First-principles data

RbAgC2 in P42/mmc | rMGGAC | CBM effective mass: 0.45 m_0